r²SCAN gives K6Si2O7 in P21/c (300 K) an intragrain lattice thermal conductivity along a for a grain size of 100 nm of 0.98 W/(m·K).